Simulation summary

NbTiGdCaO₇ (Imma, no. 74) was studied in r2SCAN, where its density equals 5.49 g/cm³, its energy above competing phases equals 25 meV/atom and its cohesive energy equals 6.78 eV/atom.
Fe₂Ge (P6̄2m, no. 189) was studied in r2SCAN, where its density equals 8.17 g/cm³, its energy above competing phases equals 107 meV/atom, its cohesive energy equals 4.36 eV/atom and its states at Fermi level equals 0.40 per eV per atom.